Simulation summary

HSE06 gives SbAsTeSe$_{2}$ [R3m, #160] a computed direct band gap of 0.48 eV, a computed fundamental gap including spin–orbit effects of 0.32 eV and a computed minimum direct band gap with spin-orbit coupling of 0.32 eV.
r2SCAN predicts that Sc$_{5}$S$_{6}$ [C2/m, #12] has an average Bader volume of Sc of 10.4 Å³ and an average Bader volume of S of 26.2 Å³.
r2SCAN gives ScMg3Ag2 [Pmc21] a reflectance at 450 nm of 65 %, a reflectance at 550 nm of 66 %, a reflectance at 633 nm of 69 % and a reflectance at 650 nm of 70 %.
r²SCAN+U+rVV10 gives CsAgMn2I8 [R-3] a cell volume per atom of 39 Å^3/atom.
r2SCAN predicts that Tb4PtGa12 [Im-3m] has a mean net atomic charge of Tb from Bader analysis of 1.42 e, a mean net atomic charge of Pt from Bader analysis of -1.28 e and a mean net atomic charge of Ga from Bader analysis of -0.37 e.
r²SCAN+rVV10 predicts that C$_{42}$H$_{22}$N$_{8}$O$_{2}$ [C2, #5] has a ΔE$_{hull}$ of 305 meV per atom, an E$_{coh}$ of 5.58 eV atom⁻¹ and a crystallographic density D$_{x}$ of 1.40 g/cm^3.
r2SCAN predicts that La2MgAu4Ga3 [P-4m2] has a reflectance at 450 nm of 41 %, a reflectance at 550 nm of 59 %, a reflectance at 633 nm of 57 % and a reflectance at 650 nm of 57 %.
r2SCAN gives Ca$_{3}$Au$_{4}$Ge$_{2}$ [C2/m, #12] an imaginary part of the interband dielectric function at 3 eV of 8.5 and an imaginary part of the interband dielectric function at 5 eV of 5.9.
r2SCAN gives CsCaAlF$_{6}$ [Imma, #74] a closest Al–F contact distance of 1.80 Å, a closest Ca–F contact distance of 2.21 Å and a closest Cs–F contact distance of 3.01 Å.
r2SCAN gives Hf4SiC2Sb [P-6m2] a K$_{0}$ of 161 GPa.
r2SCAN predicts that Y$_{2}$Mg [P4/mmm, #123] has a number of electrons per f.u. not assigned to any atom of 0.17.
r2SCAN predicts that CoRhPd$_{2}$As$_{2}$ [P$\bar{4}$m2, #115] has a shear modulus μ of 46.6 GPa, a modulus of elasticity of 128 GPa, a Poisson coefficient of 0.37, a crystallographic density D$_{x}$ of 9.92 g/cm^3, a hydrostatic bulk modulus of 169 GPa and a universal anisotropy index A^U of 0.79.